1. clean (100)-oriented MgO surface, Cl atom (bonded to Mg of the surface) of the adsorbed product of the step TiCl4 → TiCl3* + Cl*, areal coverage of 0.71 per square nanometer: HSE06 ΔSCF on r2SCAN+rVV10 geometries (remark: not checked against measurements; the product may have lower forms) Cl 2p3/2 core-level shift (CLS) from the line of Cl bound to Ti in gas-phase TiCl₄ -5.29 eV
2. pristine anatase TiO₂(101), Cl atom (in Cl3Si; bonded to Si, and to Ti of the surface; one of 2 alike) of reacted SiCl4 (split into Cl3Si (on O and Ti) and Cl (on Ti)), areal coverage of 0.86 per square nanometer: PBEsol ΔSCF on r2SCAN+rVV10 geometries (remark: not checked against measurements; other products may be lower) Cl 2p3/2 core-level shift (CLS) from the line of Cl bound to Si in gas-phase SiCl₄ -1.16 eV